DFT results

mBEEF run on monoclinic SnCu₂Pd₂ (C2/m) (remark: doubtful: it includes the strain energy of another functional's geometry) finished: ΔE_f = -0.31 eV atom⁻¹
GGA-PBEsol run on orthorhombic Ga₃Pt₄Ba₂Sb (C222) finished: density of states within about 0.4 eV of the Fermi energy = 0.421 states/eV per atom